When Cd incorporated on the Sn sublattice in tetragonal rutile SnO2 (charge 0, spin 1, about D2h symmetry, nucleus: Sn with 6 O at 2.04 to 2.07 Å, 2.04 Å from the atom with the most spin, mean of 2 alike) is calculated with HSE06 (remark: the isotropic part lacks core polarization), the isotropic ¹¹⁹Sn hyperfine coupling a is 158 MHz and the axial ¹¹⁹Sn hyperfine coupling b (A∥ = a + 2b) is 0.61 MHz.